Compound	Method	Remark	Result
one molybdenum atom on an unsupported, defect-free monolayer of 1H-NbS2	rev-vdW-DF2	not checked against measurements	barrier to pass through the sheet from where it lands 2.05 eV; barrier to pass through the sheet from its deepest site 2.25 eV
single Co atom on suspended pristine graphene, 2% biaxial tension applied	RPBE on r²SCAN+rVV10 geometries	not checked against measurements; assumes that the spin changes freely	barrier to pass through the sheet from where it lands 6.75 eV
one Bi atom on free-standing monolayer 1H-MoS2 with a 21.8° tilt boundary of pentagons and heptagons, with Mo-Mo bonds	rev-vdW-DF2 on r²SCAN+rVV10 geometries	not checked against measurements	barrier to pass through the sheet from where it lands 3.73 eV
single Y atom on S-deficient freestanding monolayer 1H-MoS2, one S atom removed from the top surface	rev-vdW-DF2 on r²SCAN+rVV10 geometries	not checked against measurements	barrier to pass through the sheet from where it lands (from above) 6.83 eV; barrier to pass through the sheet from where it lands (from below) 4.37 eV
single In atom on Te-deficient freestanding monolayer 1H-MoTe2, one Te atom removed from the top surface	HSE06+rVV10 on r²SCAN+rVV10 geometries	not checked against measurements; assumes that the spin changes freely	barrier to pass through the sheet from where it lands (from above) 3.93 eV; barrier to pass through the sheet from where it lands (from below) 2.76 eV
single V atom on a freestanding h-BN sheet, one layer thick, with one B atom removed	r²SCAN+rVV10	not checked against measurements; leaving the opening costs more	barrier to pass through the sheet from where it lands 1.22 eV
one rhenium atom on an unsupported, defect-free monolayer of 1H-NbS2	rev-vdW-DF2	not checked against measurements	barrier to pass through the sheet from where it lands 2.60 eV
one Y atom on a free-standing graphene membrane with an O-substituted one-ring nanopore (6 C atoms missing, 6 rim atoms replaced by O)	r²SCAN+rVV10	not checked against measurements; the atom falls into the opening, which then holds it; leaving the opening costs more	barrier to pass through the sheet from where it lands 0.00 eV
one Ag atom on free-standing graphene with a divacancy whose 4 rim atoms each carry one H	r²SCAN+rVV10	not checked against measurements	barrier to pass through the sheet from where it lands 2.32 eV
one Ti atom on free-standing monolayer h-BN with a single B vacancy, at 6% biaxial tension	HSE06+rVV10 on r²SCAN+rVV10 geometries	not checked against measurements	barrier to pass through the sheet from where it lands 0.16 eV
single Mo atom on suspended 1H-MoS2 monolayer with a nearest opposite-face pair of S vacancies at 6% biaxial tension	rev-vdW-DF2 on r²SCAN+rVV10 geometries	not checked against measurements; assumes that the spin changes freely; leaving the opening costs more	barrier to pass through the sheet from where it lands 0.93 eV
single Cr atom on suspended pristine graphene, 4% biaxial tension applied	RPBE on r²SCAN+rVV10 geometries	not checked against measurements; assumes that the spin changes freely	barrier to pass through the sheet from where it lands 6.40 eV